We ran r²SCAN on Au$_2$RhMn (P4/mmm, tetragonal) and found that its imaginary part of the interband dielectric function at 3 eV is 15 and its imaginary part of the interband dielectric function at 5 eV is 5.8. We ran r²SCAN on AlMg$_3$Sr$_4$ (P4/mmm, tetragonal) and found that its imaginary part of the interband dielectric function at 0.5 eV is 66, its imaginary part of the interband dielectric function at 0.75 eV is 26, its imaginary part of the interband dielectric function at 1 eV is 14, its imaginary part of the interband dielectric function at 1.25 eV is 14, its imaginary part of the interband dielectric function at 1.5 eV is 11 and its imaginary part of the interband dielectric function at 2 eV is 12. We ran r²SCAN on SnHg$_3$H$_4$ (P$\bar{1}$, triclinic) and found that its imaginary part of the interband dielectric function at 0.5 eV is 52, its imaginary part of the interband dielectric function at 0.75 eV is 40, its imaginary part of the interband dielectric function at 1 eV is 28, its imaginary part of the interband dielectric function at 1.25 eV is 16, its imaginary part of the interband dielectric function at 1.5 eV is 11 and its imaginary part of the interband dielectric function at 2 eV is 5.1. We ran r²SCAN on In$_6$Ni$_4$Ca (I$\bar{4}$2m, tetragonal) and found that its imaginary part of the interband dielectric function at 0.5 eV is 29, its imaginary part of the interband dielectric function at 0.75 eV is 25, its imaginary part of the interband dielectric function at 1 eV is 26, its imaginary part of the interband dielectric function at 1.25 eV is 33, its imaginary part of the interband dielectric function at 1.5 eV is 26 and its imaginary part of the interband dielectric function at 2 eV is 28. When Al$_3$Co$_4$Si (P4/mmm, tetragonal) is calculated with r²SCAN, the imaginary part of the interband dielectric function at 3 eV is 11 and the imaginary part of the interband dielectric function at 5 eV is 9.2. We ran r²SCAN+rVV10 on SrLa4P5 (Immm) and found that its imaginary part of the interband dielectric function at 3 eV is 5.3 and its imaginary part of the interband dielectric function at 5 eV is 6.7. When Zn$_9$Sr$_2$Ba (R$\bar{3}$m, rhombohedral) is calculated with r²SCAN, the imaginary part of the interband dielectric function at 3 eV is 8.5 and the imaginary part of the interband dielectric function at 5 eV is 3.8. We ran r²SCAN on Rh$_2$La$_2$GeSi (P4mm, tetragonal) and found that its imaginary part of the interband dielectric function at 0.5 eV is 32, its imaginary part of the interband dielectric function at 0.75 eV is 43, its imaginary part of the interband dielectric function at 1 eV is 31, its imaginary part of the interband dielectric function at 1.25 eV is 26, its imaginary part of the interband dielectric function at 1.5 eV is 24 and its imaginary part of the interband dielectric function at 2 eV is 14. We ran r²SCAN on Ta$_4$GeC$_2$N (P$\bar{6}$m2, hexagonal) and found that its imaginary part of the interband dielectric function at 3 eV is 14 and its imaginary part of the interband dielectric function at 5 eV is 8.9. When SmCoIn5 (P4/mmm) is calculated with r²SCAN, the imaginary part of the interband dielectric function at 0.5 eV is 36, the imaginary part of the interband dielectric function at 0.75 eV is 36, the imaginary part of the interband dielectric function at 1 eV is 28, the imaginary part of the interband dielectric function at 1.25 eV is 26, the imaginary part of the interband dielectric function at 1.5 eV is 26 and the imaginary part of the interband dielectric function at 2 eV is 36. When Ga$_{12}$Ni$_2$Mg$_5$ (Cmmm, orthorhombic) is calculated with r²SCAN, the imaginary part of the interband dielectric function at 3 eV is 19 and the imaginary part of the interband dielectric function at 5 eV is 4.9. When Ir$_2$NiMg (C2/m, monoclinic) is calculated with r²SCAN, the imaginary part of the interband dielectric function at 3 eV is 15 and the imaginary part of the interband dielectric function at 5 eV is 5.5. When YMg6Hf (Cmmm) is calculated with r²SCAN, the imaginary part of the interband dielectric function at 3 eV is 12 and the imaginary part of the interband dielectric function at 5 eV is 6.3. When Al$_3$CuY$_2$ (P6$_3$/mmc, hexagonal) is calculated with r²SCAN, the imaginary part of the interband dielectric function at 0.5 eV is 72, the imaginary part of the interband dielectric function at 0.75 eV is 57, the imaginary part of the interband dielectric function at 1 eV is 29, the imaginary part of the interband dielectric function at 1.25 eV is 17, the imaginary part of the interband dielectric function at 1.5 eV is 20 and the imaginary part of the interband dielectric function at 2 eV is 19. We ran r²SCAN on BiPd$_4$As (P2$_1$/m, monoclinic) and found that its imaginary part of the interband dielectric function at 3 eV is 11 and its imaginary part of the interband dielectric function at 5 eV is 7.5. We ran r²SCAN on Ag2Zn (I4/mmm) and found that its imaginary part of the interband dielectric function at 3 eV is 5.3 and its imaginary part of the interband dielectric function at 5 eV is 3.6.